First-principles data

K2MnPt9Si5 (C2) was studied in DFT-r2SCAN, where its magnetic moment per atom equals 0.0 μB per atom. Within DFT-r2SCAN, half-Heusler NiSbZn is found to have a magnetic moment per atom of 0.0 μB per atom. Nb₆SbSi (Pm3̄, #200) was studied in DFT-r2SCAN, where its magnetic moment per atom equals 0.0 μB per atom. CuAlTe2 (Pca21) was studied in r2SCAN+rVV10, where its magnetic moment per atom equals 0.0 μB per atom. Within DFT-r2SCAN, MgRh2Pb (Pmma) is found to have a magnetic moment per atom of 0.0 μB per atom. Within r2SCANh, Ag3Sn5P6 (I-43m) is found to have a magnetic moment per atom of 0.0 μB per atom. La₃NSn (Cmcm, #63) was studied in DFT-r2SCAN (remark: the magnetic order is undecided), where its magnetic moment per atom equals 0.2 μB per atom. Within DFT-r2SCAN, HfK₂Lu₂O₆ (C2/m, #12) is found to have a magnetic moment per atom of 0.0 μB per atom. BaCu₂NiSr (Cmcm, #63) was studied in DFT-r2SCAN, where its magnetic moment per atom equals 0.0 μB per atom. Within DFT-r2SCAN, Co₂Zn (Cmcm, #63) is found to have a magnetic moment per atom of 1.2 μB per atom. Within r2SCAN+rVV10, Br₆Rb₃Sn (R3̄, #148) is found to have a magnetic moment per atom of 0.0 μB per atom. MgO₆PbTe (P4₂nm, #102) was studied in r2SCAN+rVV10, where its magnetic moment per atom equals 0.0 μB per atom. GeS₂Sc₃ (P6₃22, #182) was studied in DFT-r2SCAN, where its magnetic moment per atom equals 0.0 μB per atom. Ag₅AuBiCs₁₂Se₄Ta₅Te₂₀ (C2, #5) was studied in DFT-r2SCAN, where its magnetic moment per atom equals 0.0 μB per atom. Within DFT-r2SCAN, Cu₃Mg₅N₆Ta (C2, #5) is found to have a magnetic moment per atom of 0.0 μB per atom. Mg3HfTi2N6 (C2/m) was studied in vdW-DF-cx, where its magnetic moment per atom equals 0.0 μB per atom. trimagnesium diborate (Pnnm, #58) was studied in DFT-HSE06, where its magnetic moment per atom equals 0.0 μB per atom. CuMg23Cd7GaO32 (Cm) was studied in r2SCANh, where its magnetic moment per atom equals 0.0 μB per atom. CrGe₂NaO₆ pyroxene was studied in r2SCAN+U (remark: the magnetic order is undecided), where its magnetic moment per atom equals 0.3 μB per atom. tetrapotassium divanadate (P2₁2₁2₁, #19) was studied in DFT-r2SCAN, where its magnetic moment per atom equals 0.0 μB per atom. AsCaFZn (R3̄m, #166) was studied in DFT-r2SCAN, where its magnetic moment per atom equals 0.0 μB per atom. NH4Mo6S12·3NH3 (P1) was studied in r2SCAN+rVV10, where its magnetic moment per atom equals 0.0 μB per atom. Ba₃O₇Si₂ (C2/c, #15) was studied in DFT-r2SCAN, where its magnetic moment per atom equals 0.0 μB per atom. Within DFT-r2SCAN, La8In (I4/mmm) is found to have a magnetic moment per atom of 0.0 μB per atom. Within DFT-r2SCAN, KPt₂Y (P4/mmm, #123) is found to have a magnetic moment per atom of 0.0 μB per atom. Within DFT-r2SCAN, GeNi₂Te (P3m1, #156) is found to have a magnetic moment per atom of 0.0 μB per atom. Co₃SiW₂ Laves phase was studied in DFT-r2SCAN (remark: the magnetic order is undecided), where its magnetic moment per atom equals 0.1 μB per atom. Al₄Fe₃N₅ (C222, #21) was studied in DFT-r2SCAN, where its magnetic moment per atom equals 0.0 μB per atom. Mg4Al6O12S (I-43m) was studied in DFT-r2SCAN, where its magnetic moment per atom equals 0.0 μB per atom. Within r2SCAN+U, Ge₂O₆V (P4₂/mnm, #136) is found to have a magnetic moment per atom of 0.0 μB per atom. Within DFT-r2SCAN, Bi₄Mn₂Ni₂Rh (P4₂/m, #84) is found to have a magnetic moment per atom of 1.0 μB per atom. zinc metaborate (R3̄, #148) was studied in DFT-HSE06, where its magnetic moment per atom equals 0.0 μB per atom.